Q: What does AM05 give for ZrNb4VIr2 [P-4m2, tetragonal]?
A: The calculated band gap is 0.00 eV.